DFT results

At the DFT-HSE06 level, a (110) film of MgNbCo2 (about 11 Å thick, with In for the outermost Mg) (remark: doubtful) shows an E_vac − E_F of 4.41 eV.